Task: estimate the r²SCAN+rVV10 result for KLi2BiCl6 [R-3].
Answer: electric field gradient (EFG) Vzz at potassium nuclei -1.48 ×10²¹ V/m², η of the EFG at K 0.00, K quadrupolar coupling constant CQ (absolute value) 2.16 MHz, max. NQR freq. (K) 1.08 MHz, electric field gradient (EFG) Vzz at lithium nuclei 0.00 ×10²¹ V/m² and electric field gradient (EFG) Vzz at bismuth nuclei 3.88 ×10²¹ V/m²

Q: What does r2SCAN give for the Ba-Hg-Tl compound Ba₄Hg₃Tl [#139]?
A: The electric field gradient (EFG) Vzz at barium nuclei is -1.73 ×10²¹ V/m², the η of the EFG at Ba is 0.69, the Ba quadrupolar coupling constant CQ (absolute value) is 9.90 MHz and the max. NQR freq. (Ba) is 5.33 MHz.

Task: estimate the r2SCAN result for the Pd-Au-Sn compound Pd₂Au₆Sn [#136].
Answer: electric field gradient (EFG) Vzz at palladium nuclei -4.82 ×10²¹ V/m², η of the EFG at Pd 0.72, Pd quadrupolar coupling constant CQ (absolute value) 76.9 MHz, max. NQR freq. (Pd) 21.3 MHz, electric field gradient (EFG) Vzz at tin nuclei 15.7 ×10²¹ V/m² and η of the EFG at Sn 0.49

Task: estimate the r2SCAN result for the Sr-La-In compound SrLaIn₄ [#216].
Answer: electric field gradient (EFG) Vzz at strontium nuclei 0.00 ×10²¹ V/m², electric field gradient (EFG) Vzz at lanthanum nuclei 0.00 ×10²¹ V/m², electric field gradient (EFG) Vzz at indium nuclei 7.84 ×10²¹ V/m², η of the EFG at In 0.00, In quadrupolar coupling constant CQ (absolute value) 146 MHz and max. NQR freq. (In) 24.4 MHz

Task: estimate the r2SCAN result for SnCu₂GeAs₄ [#82].
Answer: electric field gradient (EFG) Vzz at tin nuclei -0.66 ×10²¹ V/m², η of the EFG at Sn 0.00, electric field gradient (EFG) Vzz at germanium nuclei 0.64 ×10²¹ V/m², η of the EFG at Ge 0.00, Ge quadrupolar coupling constant CQ (absolute value) 3.03 MHz and max. NQR freq. (Ge) 0.505 MHz

Q: What does r2SCAN give for URh2Ge2 [I4/mmm]?
A: The electric field gradient (EFG) Vzz at rhodium nuclei is -2.95 ×10²¹ V/m², the η of the EFG at Rh is 0.01, the electric field gradient (EFG) Vzz at germanium nuclei is 5.06 ×10²¹ V/m², the η of the EFG at Ge is 0.04, the Ge quadrupolar coupling constant CQ (absolute value) is 24.0 MHz and the max. NQR freq. (Ge) is 3.99 MHz.

Q: What does r²SCAN+rVV10 give for C₁₆H₁₃NO₃S₂ [#4]?
A: The electric field gradient (EFG) Vzz at nitrogen nuclei is -9.36 ×10²¹ V/m², the η of the EFG at N is 0.41, the N quadrupolar coupling constant CQ (absolute value) is 4.62 MHz and the max. NQR freq. (N) is 3.95 MHz.

Task: estimate the r²SCAN+rVV10 result for C₇H₅ClO₃ [#14].
Answer: electric field gradient (EFG) Vzz at chlorine nuclei 34.7 ×10²¹ V/m², η of the EFG at Cl 0.16, Cl quadrupolar coupling constant CQ (absolute value) 68.5 MHz and max. NQR freq. (Cl) 34.4 MHz

Q: What does r2SCAN give for La3AgIn3 [C2/m]?
A: The electric field gradient (EFG) Vzz at silver nuclei is 6.40 ×10²¹ V/m² and the η of the EFG at Ag is 0.15.

Q: What does r2SCAN give for the Sc-Ni-Ga compound Sc₆Ni₁₃Ga₄ [#229]?
A: The electric field gradient (EFG) Vzz at scandium nuclei is -0.76 ×10²¹ V/m², the η of the EFG at Sc is 0.00, the Sc quadrupolar coupling constant CQ (absolute value) is 4.06 MHz, the max. NQR freq. (Sc) is 0.870 MHz, the electric field gradient (EFG) Vzz at gallium nuclei is 10.3 ×10²¹ V/m² and the η of the EFG at Ga is 0.00.

Q: What does r²SCAN+U give for the cesium lithium titanium fluoride Cs₂LiTiF₆ [#12]?
A: The electric field gradient (EFG) Vzz at cesium nuclei is 3.35 ×10²¹ V/m², the η of the EFG at Cs is 0.07, the Cs quadrupolar coupling constant CQ (absolute value) is 0.278 MHz, the max. NQR freq. (Cs) is 0.059 MHz, the electric field gradient (EFG) Vzz at lithium nuclei is 0.141 ×10²¹ V/m² and the η of the EFG at Li is 0.61.

Q: What does r2SCAN give for LiCd2(SeO3)2(OH) [P21/c]?
A: The electric field gradient (EFG) Vzz at lithium nuclei is 0.069 ×10²¹ V/m², the η of the EFG at Li is 0.74, the Li quadrupolar coupling constant CQ (absolute value) is 0.067 MHz, the max. NQR freq. (Li) is 0.037 MHz, the electric field gradient (EFG) Vzz at hydrogen nuclei is 4.15 ×10²¹ V/m² and the η of the EFG at H is 0.02.

Task: estimate the r²SCAN+rVV10 result for C₄H₄N₄O [#14].
Answer: electric field gradient (EFG) Vzz at oxygen nuclei -22.0 ×10²¹ V/m², η of the EFG at O 0.42, O quadrupolar coupling constant CQ (absolute value) 13.6 MHz and max. NQR freq. (O) 3.96 MHz

Q: What does r2SCAN give for the zirconium vanadium germanide ZrVGe [#139]?
A: The electric field gradient (EFG) Vzz at zirconium nuclei is -3.28 ×10²¹ V/m², the η of the EFG at Zr is 0.00, the Zr quadrupolar coupling constant CQ (absolute value) is 14.0 MHz, the max. NQR freq. (Zr) is 4.19 MHz, the electric field gradient (EFG) Vzz at vanadium nuclei is -1.03 ×10²¹ V/m² and the η of the EFG at V is 0.80.

Task: estimate the r²SCAN+rVV10 result for CuGdSrTe₂Se [#63].
Answer: electric field gradient (EFG) Vzz at strontium nuclei -1.51 ×10²¹ V/m², η of the EFG at Sr 0.70, Sr quadrupolar coupling constant CQ (absolute value) 11.1 MHz, max. NQR freq. (Sr) 1.78 MHz, electric field gradient (EFG) Vzz at gadolinium nuclei -2.60 ×10²¹ V/m² and η of the EFG at Gd 0.38

Task: estimate the r²SCAN+rVV10 result for the sodium calcium actinium sulfide NaCa₂AcS₄ [#10].
Answer: electric field gradient (EFG) Vzz at sodium nuclei -0.145 ×10²¹ V/m², η of the EFG at Na 0.74, Na quadrupolar coupling constant CQ (absolute value) 0.365 MHz, max. NQR freq. (Na) 0.198 MHz, electric field gradient (EFG) Vzz at actinium nuclei -13.7 ×10²¹ V/m² and η of the EFG at Ac 0.21

Task: estimate the r2SCAN result for Rb₃TeF₇ [#127].
Answer: electric field gradient (EFG) Vzz at tellurium nuclei 2.08 ×10²¹ V/m² and η of the EFG at Te 0.56

Task: estimate the r²SCAN+rVV10 result for C12H24Al2F12N24Zn3 [R-3].
Answer: electric field gradient (EFG) Vzz at aluminum nuclei 0.051 ×10²¹ V/m², η of the EFG at Al 0.00, Al quadrupolar coupling constant CQ (absolute value) 0.180 MHz and max. NQR freq. (Al) 0.054 MHz

Task: estimate the r²SCAN+U result for the thallium cadmium manganese fluoride Tl₂CdMnF₆ [#225].
Answer: electric field gradient (EFG) Vzz at thallium nuclei -0.013 ×10²¹ V/m², η of the EFG at Tl 0.00, electric field gradient (EFG) Vzz at cadmium nuclei 0.00 ×10²¹ V/m², electric field gradient (EFG) Vzz at manganese nuclei 0.023 ×10²¹ V/m², η of the EFG at Mn 0.00 and Mn quadrupolar coupling constant CQ (absolute value) 0.186 MHz

Q: What does r2SCAN give for Pd₂Ni₂Ti₂HfAs₄ [#6]?
A: The electric field gradient (EFG) Vzz at hafnium nuclei is -8.60 ×10²¹ V/m², the η of the EFG at Hf is 0.18, the Hf quadrupolar coupling constant CQ (absolute value) is 700 MHz and the max. NQR freq. (Hf) is 150 MHz.

Q: What does r2SCAN give for the Ca-Ag-Al compound Ca₂Ag₃Al₅ [#72]?
A: The electric field gradient (EFG) Vzz at calcium nuclei is 1.38 ×10²¹ V/m², the η of the EFG at Ca is 0.11, the Ca quadrupolar coupling constant CQ (absolute value) is 1.36 MHz and the max. NQR freq. (Ca) is 0.291 MHz.

Q: What does r2SCAN give for Hf4MnZn3 [P4/mmm]?
A: The electric field gradient (EFG) Vzz at manganese nuclei is 1.30 ×10²¹ V/m², the η of the EFG at Mn is 0.00, the Mn quadrupolar coupling constant CQ (absolute value) is 10.4 MHz and the max. NQR freq. (Mn) is 3.12 MHz.

Task: estimate the r2SCAN result for the Ba-Ag-Au compound Ba₂Ag₂Au₁₅ [#166].
Answer: electric field gradient (EFG) Vzz at barium nuclei 6.47 ×10²¹ V/m², η of the EFG at Ba 0.00, Ba quadrupolar coupling constant CQ (absolute value) 36.9 MHz, max. NQR freq. (Ba) 18.5 MHz, electric field gradient (EFG) Vzz at silver nuclei 5.41 ×10²¹ V/m² and η of the EFG at Ag 0.00

Q: What does r2SCAN give for the Ni-Ir-Cu-Ga compound NiIrCuGa [#47]?
A: The electric field gradient (EFG) Vzz at nickel nuclei is -2.50 ×10²¹ V/m², the η of the EFG at Ni is 0.46, the Ni quadrupolar coupling constant CQ (absolute value) is 9.80 MHz, the max. NQR freq. (Ni) is 5.07 MHz, the electric field gradient (EFG) Vzz at copper nuclei is -2.41 ×10²¹ V/m² and the η of the EFG at Cu is 0.72.